First-principles data

LAK on r²SCAN geometries gives an O atom (of a hydroxyl; neighbours Zn at 2.08 Å (which has 4 O), In at 2.21 Å (6 O), In at 2.47 Å (6 O); H at 0.976 Å; 0.98 Å from the defect) at an O vacancy holding two H (charge +2; as one H on metal and a hydroxyl; the missing O was bonded to 1 In, 1 Ga and 1 Zn; nearest metals Ga at 1.6 Å, Zn at 2.0 Å, Zn at 3.0 Å, In at 3.0 Å and In at 3.6 Å) in a-InGaZnO4 (low density, 5.24 g/cc) (remark: such values missed their lab check; a learned potential made the glass) a quadrupole coupling C_Q of ¹⁷O of -5.62 MHz and a field-gradient asymmetry η of 0.67.